| Formula | Symmetry | System | Theory | Remark | Result |
|---|---|---|---|---|---|
| hexagonal NbSi<sub>2</sub> | - | structure optimized with r2SCAN | HSE06 + Boltzmann transport with a constant mean free path | the same calculation in r2SCAN missed its lab check; the mean Hall coefficient's sign depends on the scattering that is assumed | ordinary weak-field Hall coefficient at 295 K (negative if electron-like) (field along a) 1.15 ×10⁻¹⁰ m³/C; ordinary weak-field Hall coefficient at 295 K (negative if electron-like) (field along c) 4.76 ×10⁻¹⁰ m³/C; ordinary weak-field Hall coefficient at 295 K (negative if electron-like) (averaged over directions) 2.35 ×10⁻¹⁰ m³/C |
| a-SiCN:H with 21 at.% H (modeled as Si<sub>46</sub>N<sub>32</sub>C<sub>26</sub>H<sub>28</sub>) | - | one CO2 molecule, static geometry at the minimum-energy site of one simulation cell, centre 2.24 Å from the closest atom of the guest-free glass, closest contact O···H = 2.27 Å | r2SCAN+rVV10 | the glass is a bond-switching model; bonds of the glass change; for the intact gas, which may also react with the glass; counted from a lower form of the glass | harmonic wavenumber of the guest with the glass held still (highest mode) 2400 cm-1; harmonic wavenumber of the guest with the glass held still (2nd highest mode) 1350 cm-1; harmonic wavenumber of the guest with the glass held still (3rd highest mode) 630 cm-1; harmonic wavenumber of the guest with the glass held still (4th highest mode) 620 cm-1; harmonic wavenumber of the guest with the glass held still (5th highest mode) 130 cm-1; harmonic wavenumber of the guest with the glass held still (6th highest mode) 100 cm-1 |
| underdense amorphous InGaZnO<sub>4</sub> of density 5.53 g/cm³ | - | O atom (bonded to 1 In, 1 Ga and 1 Zn; 2.71 Å from the defect) at an O vacancy (charge 0; the missing O was bonded to 3 In and 1 Ga; nearest metals In at 1.7 Å, Ga at 1.8 Å, In at 2.4 Å, In at 2.6 Å and Zn at 3.3 Å) | HSE06 on r2SCAN geometries | such values missed their lab check; a learned potential made the glass | quadrupole coupling C_Q of ¹⁷O 5.14 MHz |
| gaseous Rh(acac)3 | - | name: tris(acetylacetonato)rhodium | ωB97M-V without VV10//ωB97X-D3(BJ) | - | dipole moment 0.01 D |
| alpha-quartz SiO<sub>2</sub> | - | yttrium substitutional on silicon, charge +1, spin 1, about C1 symmetry, nucleus: O with 2 Si at 1.61 Å, 5.17 Å from the atom with the most spin | HSE06 hybrid DFT | a lower, rearranged state exists | net p spin on the atom (in its PAW sphere) 0.081 electrons |
| gas-phase reaction PH2(tBu) + HF → PH(tBu)F + H2 | - | - | ωB97M-V//PBE0-D3(BJ) | not checked against measurements; the barrier from the reactants' complex may be much higher | activation enthalpy at 298 K (one step, from separated reactants) 232.9 kJ/mol; Gibbs energy of activation at 298 K and 1 bar (one step, from separated reactants) 273 kJ/mol; Gibbs energy of activation at 500 K and 1 bar (one step, from separated reactants) 301 kJ/mol; Gibbs energy of activation at 700 K and 1 bar (one step, from separated reactants) 329 kJ/mol |
| isolated neutral Be–Be atom pair | - | lowest-energy state found, with respect to the isolated atoms | scalar-relativistic Hartree-Fock | not checked against measurements | interaction energy (2 Å apart) -0.176 eV; interaction energy (2.2 Å apart) -0.343 eV |
| the gas-phase dissociation SnMe2(OH)2 → SnMe2(OH) + OH | - | - | ωB97M-V//ωB97X-D3(BJ) | not checked against measurements | bond dissociation energy at 0 K 4.05 eV |
| Cl atom loss from gaseous C<sub>2</sub>H<sub>3</sub>Cl to form C<sub>2</sub>H<sub>3</sub> | - | parent molecule: chloroethylene | r2SCAN-D4//ωB97X-D3(BJ) | not checked against measurements | bond dissociation energy at 0 K 3.91 eV |
| monoclinic hafnium oxide HfO<sub>2</sub> | P2<sub>1</sub>/c | monoclinic baddeleyite, a < b < c, β = 100°, under uniaxial compressive stress along [010] | r2SCAN meta-GGA | past the first instability in r2SCAN | stiffness of the softest long-wavelength acoustic wave (at 10% compressive strain) -4.1 GPa |
| V_O + N near the interface of a-SiO<sub>2</sub> on a-InGaZnO<sub>4</sub> | - | at a depth of 6.4 Å in amorphous InGaZnO<sub>4</sub> from interface 1 | HISS | one site in one model; a metastable level in HSE06; includes a wider rearrangement of the stack; the same calculation in HSE06 missed its lab check | transition level above valence band of amorphous InGaZnO4 (+1/0) 2.37 eV |
| gas-phase dissociation PMe2(NEt2) → PMe(NEt2) + CH3 | - | - | B2GP-PLYP-D3(BJ)//ωB97X-D3(BJ) | not checked against measurements | bond dissociation energy at 0 K 2.84 eV |